{"formula": "amorphous SiO2 surface with a coverage of 4.1 OH/nm²", "case": "etch step (*O)SiF3 + PF5(g) → *OPF4 + SiF4(g) (PF5 breaking the last Si-O back bond; once the site has reacted with 2 HF), scission of the 1.60 Å bond at the Si with starting bonds Si-F 1.56, 1.57, 1.57 Å and Si-O 1.60 Å, in-plane cell area 1.45 nm²", "xc": "HSE06-D3(BJ)//r2SCAN+rVV10", "remark": "not checked against measurements; one patch of a glass that a learned potential made; one site of one small amorphous model; the surface is metastable, as it has a lower form", "energy of adsorption before reaction (negative = favourable) [eV]": -0.35, "relative energy of the separated products (separated reactants = 0) [eV]": 0.09, "energy of the separated products relative to the separated reactants for the best site found [eV]": -0.14, "energy of the adsorbed products relative to the separated reactants [eV]": -0.14}
{"formula": "NH2/NH-terminated β-Si3N4(0001) (6.0 NH2/nm², 6.0 NH/nm²)", "case": "etch step (*N)2(*NH)TiF + H2O(g) → (*N)2TiF(OH)···*NH2 (H2O adding across the Ti-N back bond (to *NH); Ti in place of the reacting Si atom), cell area 1.50 nm²", "xc": "HSE06-D3(BJ)//r2SCAN+rVV10", "remark": "not checked against measurements", "energy of adsorption before reaction (negative = favourable) [eV]": -0.51, "E(product) − E(separated reactants) [eV]": -0.34}
{"formula": "unpassivated, adsorbate-free Ge(001) surface, 2×1", "case": "reaction SiHCl3(g) → SiCl3* + H* (dissociative adsorption) at neighbouring atoms of two dimers in one row (bare Ge and bare Ge), 2.56 nm² supercell", "xc": "RPBE//r2SCAN+rVV10", "remark": "not checked against measurements", "ΔE_ads before reaction (negative if bound) [eV]": 0.25, "energy of the product relative to the separated reactants [eV]": -0.58}
{"formula": "unpassivated, adsorbate-free Si(001) surface, 2×1", "case": "reaction SiH3CH3(g) → SiH2CH3* + H* (dissociative adsorption) at the two atoms of one dimer (bare Si and bare Si), 2.36 nm² supercell", "xc": "HSE06-D3(BJ)//r2SCAN+rVV10", "remark": "not checked against measurements", "ΔE_ads before reaction (negative if bound) [eV]": -0.73, "energy of the product relative to the separated reactants [eV]": -2.41}
{"formula": "otherwise H-terminated 4H-SiC(11-20)", "case": "reaction SiH4(g) → SiH3* + H* (dissociative adsorption; SiH3 goes to the C atom and H to the Si atom) at two bonded surface atoms (bare Si and bare C), 1.07 nm² supercell", "xc": "HSE06-D3(BJ)//r2SCAN+rVV10", "remark": "not checked against measurements", "ΔE_ads before reaction (negative if bound) [eV]": -0.53, "energy of the product relative to the separated reactants [eV]": -2.98}
{"formula": "(0001)-oriented α-Al2O3 with a hydroxylated surface, 15.3 bridge-bonded OH per nm²", "case": "reaction O-SiMe2(NMe2)* + H2O → O-SiMe2(OH)* + HNMe2 (co-reactant's ligand exchange; following O-H* + SiMe2(NMe2)2 → O-SiMe2(NMe2)* + HNMe2; the grafted Si is bonded to one O of the surface), 1.37 nm² supercell", "xc": "RPBE//r2SCAN+rVV10", "remark": "not checked against measurements", "ΔE_ads before reaction (negative if bound) [eV]": -0.24, "reaction energy after desorption of the gaseous product, relative to the separated reactants [eV]": -0.72, "overall reaction energy at the best site found, separated reactants to separated products [eV]": -0.93, "reaction energy ΔE, separated reactants → adsorbed products (before desorption) [eV]": -0.63, "ΔE_des of the gaseous product [eV]": -0.09}
{"formula": "unpassivated, adsorbate-free Si(001) surface, 2×1", "case": "reaction SiH3CH3(g) → SiH2CH3* + H* (dissociative adsorption) at neighbouring atoms of two dimers in one row (bare Ge and bare Ge), 2.36 nm² supercell", "xc": "RPBE//r2SCAN+rVV10", "remark": "not checked against measurements", "ΔE_ads before reaction (negative if bound) [eV]": 0.06}
{"formula": "bare monoclinic HfO2(-111)", "case": "reaction SiMe3(NMe2) → SiMe3* + NMe2* (dissociative adsorption), 1.31 nm² cell", "xc": "ωB97M-V//r2SCAN+rVV10", "remark": "not checked against measurements", "ΔE_ads before reaction (negative if bound) [eV]": -1.51, "energy of the product relative to the separated reactants [eV]": -1.59, "E_rxn at the most stable site found (product vs. separated reactants) [eV]": -2.10}
{"formula": "H-terminated AlN(000-1)", "case": "reaction Al(CH3)3(g) + H* → Al(CH3)2* + CH4(g) (exchange with a surface group; the molecule's C atom bonds to the surface group's H atom, and the rest of the molecule stays on the surface) at a surface N atom, three-quarters of the surface atoms H-terminated, A = 1.00 nm² per cell", "xc": "ωB97M-V//r2SCAN+rVV10", "remark": "not checked against measurements", "ΔE_ads before reaction (negative if bound) [eV]": -2.30, "reaction energy after desorption of the gaseous product, relative to the separated reactants [eV]": -1.70, "reaction energy ΔE, separated reactants → adsorbed products (before desorption) [eV]": -1.90, "ΔE_des of the gaseous product [eV]": 0.21}
{"formula": "ScF3(100) at its fivefold site", "case": "ligand transfer F* + Hacac → acac* + HF, which hands acac to a top Sc atom (originally bonded to 5 F), 1.62 nm² supercell", "xc": "rev-vdW-DF2//r2SCAN+rVV10", "remark": "not checked against measurements", "adsorption energy of the reactant in the initial state, negative when bound [eV]": -1.62, "ΔE_r from isolated reactants to desorbed products [eV]": -0.71, "reaction energy before product desorption, relative to the separated reactants [eV]": -1.53, "energy change on desorption of the gaseous product [eV]": 0.81}
{"formula": "surface-fluorinated β-Ga2O3(010), 11.6 F nm⁻²", "case": "ligand transfer F* + AlCl(CH3)2 → Cl* + AlF(CH3)2, which hands Cl to a top Ga atom (originally bonded to 3 F and 2 O; already with 1 Cl in place of as many F), 1.37 nm² supercell", "xc": "r2SCAN+rVV10", "remark": "not checked against measurements; the surface is metastable, as it has a lower form", "adsorption energy of the reactant in the initial state, negative when bound [eV]": -2.15}
{"formula": "Al0.25Ga0.75N(10-10) clean surface", "case": "reaction NH3(g) → NH2* + H* (dissociative adsorption; NH2 goes to the Ga atom and H to the N atom) at two bonded surface atoms (bare Ga and bare N), 1.29 nm² supercell", "xc": "ωB97M-V//r2SCAN+rVV10", "remark": "not checked against measurements; one random arrangement of the alloy; the adsorbed state is at another site", "ΔE_ads before reaction (negative if bound) [eV]": -1.94}
{"formula": "GaN(10-10), with one OH on each top Ga and one H on each top N", "case": "etch step *Ga + *NH2 + HF(g) → *Ga-F + NH3(g) (HF turning NH2 into NH3; once the site has reacted with 1 HF), 0.99 nm² cell", "xc": "rev-vdW-DF2//r2SCAN+rVV10", "remark": "not checked against measurements", "energy of adsorption before reaction (negative = favourable) [eV]": -0.69, "relative energy of the separated products (separated reactants = 0) [eV]": -0.10, "energy of the separated products relative to the separated reactants for the best site found [eV]": -0.59, "energy of the adsorbed products relative to the separated reactants [eV]": -0.52}
{"formula": "adsorbate-free m-ZrO2(-111)", "case": "ligand transfer O* + SF4 → O-SF3* + F*, which hands F to a top Zr atom (originally bonded to 6 O), 1.33 nm² supercell", "xc": "r2SCAN+rVV10", "remark": "not checked against measurements", "adsorption energy of the reactant in the initial state, negative when bound [eV]": -0.93, "E(product) − E(separated reactants) [eV]": -1.85, "reaction energy ΔE = E(product) − E(separated reactants), most favorable site found [eV]": -1.93}
{"formula": "α-AlF3(01-12) with one added AlF3 unit", "case": "ligand transfer F* + BCl3 → Cl* + BFCl2, which hands Cl to the added Al atom (originally bonded to 5 F), 1.92 nm² cell", "xc": "rev-vdW-DF2//r2SCAN+rVV10", "remark": "not checked against measurements", "adsorption energy of the reactant in the initial state, negative when bound [eV]": -0.79, "ΔE_r from isolated reactants to desorbed products [eV]": -0.24, "reaction energy before product desorption, relative to the separated reactants [eV]": -0.55, "energy change on desorption of the gaseous product [eV]": 0.32}
{"formula": "bare amorphous InGaZnO4", "case": "etch step *InF + HF(g) → *InF-F + H (on 1 O) (HF splitting its H-F bond; once the site has reacted with 1 HF), at a site with one In that starts bonded to O at 1.98, O at 2.07, O at 2.15, O at 2.56 and F at 2.09 Å, 1.16 nm² cell", "xc": "r2SCAN+rVV10", "remark": "not checked against measurements; one patch of a glass that a learned potential made", "energy of adsorption before reaction (negative = favourable) [eV]": -1.37, "E(product) − E(separated reactants) [eV]": -1.53}